r²SCAN run on MnCoSi2 in P4/mmm finished: mean Bader basin volume V_Bader of Mn = 10.3 Å3, mean Bader basin volume V_Bader of Co = 11.1 Å3, mean Bader basin volume V_Bader of Si = 10.0 Å3
r²SCAN+U run on CaInNpCl6 in P-31c finished: mean Bader basin volume V_Bader of Ca = 13.2 Å3, mean Bader basin volume V_Bader of In = 33.4 Å3, mean Bader basin volume V_Bader of Np = 21.6 Å3, mean Bader basin volume V_Bader of Cl = 36.8 Å3
r²SCAN run on SrRhGe in P213 finished: mean Bader basin volume V_Bader of Sr = 20.2 Å3, mean Bader basin volume V_Bader of Rh = 27.1 Å3, mean Bader basin volume V_Bader of Ge = 24.0 Å3
r²SCAN run on Sr4AuZn in P4/mmm finished: mean Bader basin volume V_Bader of Sr = 29.7 Å3, mean Bader basin volume V_Bader of Au = 48.2 Å3, mean Bader basin volume V_Bader of Zn = 52.4 Å3
r²SCAN run on La2Sc2Si2N in I4/mmm finished: mean Bader basin volume V_Bader of La = 24.9 Å3, mean Bader basin volume V_Bader of Sc = 10.8 Å3, mean Bader basin volume V_Bader of Si = 34.0 Å3, mean Bader basin volume V_Bader of N = 14.3 Å3
r²SCAN+U run on FeSnF4 in P2_1/c finished: mean Bader basin volume V_Bader of Fe = 10.2 Å3, mean Bader basin volume V_Bader of Sn = 18.7 Å3, mean Bader basin volume V_Bader of F = 13.8 Å3
r²SCAN run on Y3NiAl in Pnma finished: mean Bader basin volume V_Bader of Y = 22.6 Å3, mean Bader basin volume V_Bader of Ni = 28.2 Å3, mean Bader basin volume V_Bader of Al = 26.7 Å3
r²SCAN run on Rh3Ir in I4/mmm finished: mean Bader basin volume V_Bader of Rh = 13.3 Å3, mean Bader basin volume V_Bader of Ir = 15.3 Å3
r²SCAN run on Sc4Pd2Zn5 in P2/m finished: mean Bader basin volume V_Bader of Sc = 11.9 Å3, mean Bader basin volume V_Bader of Pd = 22.2 Å3, mean Bader basin volume V_Bader of Zn = 21.1 Å3
r²SCAN run on Co3Pt7 in C2/m finished: mean Bader basin volume V_Bader of Co = 9.9 Å3, mean Bader basin volume V_Bader of Pt = 16.1 Å3
r²SCAN run on La3InB in Pm-3m finished: mean Bader basin volume V_Bader of La = 27.3 Å3, mean Bader basin volume V_Bader of In = 51.2 Å3, mean Bader basin volume V_Bader of B = 19.8 Å3
r²SCAN+rVV10 run on K3Ag2PbCl9 in P-3m1 finished: mean Bader basin volume V_Bader of K = 24.6 Å3, mean Bader basin volume V_Bader of Ag = 16.0 Å3, mean Bader basin volume V_Bader of Pb = 19.5 Å3, mean Bader basin volume V_Bader of Cl = 32.4 Å3
r²SCAN run on La2Pd9Sn4 in P-3m1 finished: mean Bader basin volume V_Bader of La = 21.4 Å3, mean Bader basin volume V_Bader of Pd = 19.8 Å3, mean Bader basin volume V_Bader of Sn = 19.7 Å3
r²SCAN run on LaYIn6 in P-6m2 finished: mean Bader basin volume V_Bader of La = 24.1 Å3, mean Bader basin volume V_Bader of Y = 18.5 Å3, mean Bader basin volume V_Bader of In = 27.5 Å3
r²SCAN run on MgZr5Ru6 in Immm finished: mean Bader basin volume V_Bader of Mg = 5.3 Å3, mean Bader basin volume V_Bader of Zr = 12.9 Å3, mean Bader basin volume V_Bader of Ru = 22.1 Å3
r²SCAN run on Ba6PtAu2S in R3 finished: mean Bader basin volume V_Bader of Ba = 37.7 Å3, mean Bader basin volume V_Bader of Pt = 46.0 Å3, mean Bader basin volume V_Bader of Au = 53.8 Å3, mean Bader basin volume V_Bader of S = 38.4 Å3
r²SCAN run on Ti4CuAlC2 in P-6m2 finished: mean Bader basin volume V_Bader of Ti = 9.9 Å3, mean Bader basin volume V_Bader of Cu = 19.8 Å3, mean Bader basin volume V_Bader of Al = 22.1 Å3, mean Bader basin volume V_Bader of C = 12.8 Å3
r²SCAN+rVV10 run on KTlMgBr6 in P-31c finished: mean Bader basin volume V_Bader of K = 22.0 Å3, mean Bader basin volume V_Bader of Tl = 19.5 Å3, mean Bader basin volume V_Bader of Mg = 5.9 Å3, mean Bader basin volume V_Bader of Br = 40.5 Å3
r²SCAN+rVV10 run on Pb9O4Br10 in P4/n finished: mean Bader basin volume V_Bader of Pb = 25.4 Å3, mean Bader basin volume V_Bader of O = 13.1 Å3, mean Bader basin volume V_Bader of Br = 34.4 Å3
r²SCAN run on Sr5ZnIn2 in Pbam finished: mean Bader basin volume V_Bader of Sr = 25.0 Å3, mean Bader basin volume V_Bader of Zn = 48.6 Å3, mean Bader basin volume V_Bader of In = 58.6 Å3
r²SCAN run on Li2CaHfF8 in I-4 finished: mean Bader basin volume V_Bader of Li = 3.1 Å3, mean Bader basin volume V_Bader of Ca = 11.0 Å3, mean Bader basin volume V_Bader of Hf = 9.2 Å3, mean Bader basin volume V_Bader of F = 13.7 Å3
r²SCAN run on CaGaO2Br in C2/m finished: mean Bader basin volume V_Bader of Ca = 12.9 Å3, mean Bader basin volume V_Bader of Ga = 8.2 Å3, mean Bader basin volume V_Bader of O = 14.2 Å3, mean Bader basin volume V_Bader of Br = 35.6 Å3
r²SCAN run on La2Pd4Sn3Bi in P-4m2 finished: mean Bader basin volume V_Bader of La = 24.0 Å3, mean Bader basin volume V_Bader of Pd = 22.7 Å3, mean Bader basin volume V_Bader of Sn = 23.0 Å3, mean Bader basin volume V_Bader of Bi = 26.1 Å3
r²SCAN run on GdNi2 in Fd-3m finished: mean Bader basin volume V_Bader of Gd = 16.2 Å3, mean Bader basin volume V_Bader of Ni = 14.7 Å3
r²SCAN run on Eu2CoAl4Ge2 in I4/mmm finished: mean Bader basin volume V_Bader of Eu = 21.0 Å3, mean Bader basin volume V_Bader of Co = 31.1 Å3, mean Bader basin volume V_Bader of Al = 9.6 Å3, mean Bader basin volume V_Bader of Ge = 31.9 Å3
r²SCAN run on SrEuCu2S2F2 in P4mm finished: mean Bader basin volume V_Bader of Sr = 16.5 Å3, mean Bader basin volume V_Bader of Eu = 17.8 Å3, mean Bader basin volume V_Bader of Cu = 12.6 Å3, mean Bader basin volume V_Bader of S = 23.4 Å3, mean Bader basin volume V_Bader of F = 13.1 Å3
r²SCAN run on CaFe2Al in Pmma finished: mean Bader basin volume V_Bader of Ca = 14.3 Å3, mean Bader basin volume V_Bader of Fe = 17.4 Å3, mean Bader basin volume V_Bader of Al = 24.2 Å3
r²SCAN run on Mg2Rh3Ga2 in C2/m finished: mean Bader basin volume V_Bader of Mg = 5.4 Å3, mean Bader basin volume V_Bader of Rh = 22.6 Å3, mean Bader basin volume V_Bader of Ga = 14.5 Å3
r²SCAN+rVV10 run on RbHg2Se2I in Cmcm finished: mean Bader basin volume V_Bader of Rb = 29.1 Å3, mean Bader basin volume V_Bader of Hg = 28.9 Å3, mean Bader basin volume V_Bader of Se = 35.3 Å3, mean Bader basin volume V_Bader of I = 56.9 Å3
r²SCAN+rVV10 run on LiCO2Br in Pmmn finished: mean Bader basin volume V_Bader of Li = 3.9 Å3, mean Bader basin volume V_Bader of C = 4.7 Å3, mean Bader basin volume V_Bader of O = 17.5 Å3, mean Bader basin volume V_Bader of Br = 41.0 Å3
r²SCAN run on CsAg2AlF6 in R-3 finished: mean Bader basin volume V_Bader of Cs = 33.8 Å3, mean Bader basin volume V_Bader of Ag = 20.9 Å3, mean Bader basin volume V_Bader of Al = 3.0 Å3, mean Bader basin volume V_Bader of F = 14.0 Å3
r²SCAN run on Fr2ZnFe(CN)6 in Fm-3m finished: mean Bader basin volume V_Bader of Fr = 42.5 Å3, mean Bader basin volume V_Bader of Zn = 8.8 Å3, mean Bader basin volume V_Bader of Fe = 7.8 Å3, mean Bader basin volume V_Bader of C = 10.0 Å3, mean Bader basin volume V_Bader of N = 19.5 Å3